| formula | space group | system | functional | remark | result |
|---|---|---|---|---|---|
| ordered ZnTe0.25S0.75 | No. 6 | - | r²SCAN | - | hole eff. mass (directional harmonic avg.) 0.359 m0 |
| Li2BaSe2 | P-3m1 | - | DD-PBE0 | - | calculated smallest valence-to-conduction band gap at the same k-point 4.177 eV |
| ZnPtC4N4 | No. 132 | - | r²SCAN+D3(BJ) | - | low-frequency dielectric constant 3 |
| Ti2SiPTe2 | No. 115 | - | HSE06+D3(BJ) | - | C33 73.99 GPa; C44 42.54 GPa; Poisson's ratio (Voigt–Reuss–Hill average) 0.205 |
| K2RbCsO4 | No. 5 | - | GGA-PBEsol | - | average electronic part of the relative permittivity 2.912; directionally averaged long-wavelength refractive index 1.706 |
| CuSr2LiSb2 | No. 187 | - | vdW-DF-C09 | doubtful: it includes the strain energy of another functional's geometry | ΔE_f -0.9 eV/atom |
| LaPdInGa2 | I-4m2 | - | HSE | without LO-TO splitting | highest-frequency Γ mode without LO–TO splitting 229 cm^-1 |
| Cd2ZnMg2S5 | No. 44 | - | r²SCAN | - | average volume per atom 23 A^3/atom |
| Au2ScMg | No. 123 | - | HSE | - | calculated VBM–CBM gap 0.0 eV |
| Na2CsBN2 | No. 139 | - | rev-vdW-DF2 | - | C13 28.74 GPa; C33 66.28 GPa; C44 18.12 GPa; Poisson's ratio (Voigt–Reuss–Hill average) 0.281; aggregate compressional wave velocity V_P 4.489 km s⁻¹; transverse wave speed c_T in a polycrystalline solid 2.476 km s⁻¹ |
| SnIn2Pd2 | No. 164 | - | r²SCAN | - | bulk resistivity at room temperature 13 μΩ cm |
| Ag3PO4 | No. 164 | uniaxial strain ε = -0.5% along [11-20] | r²SCAN | - | strain-induced change in total energy 0.081 meV atom⁻¹; applied uniaxial stress (σ > 0 for tension) -0.374 GPa |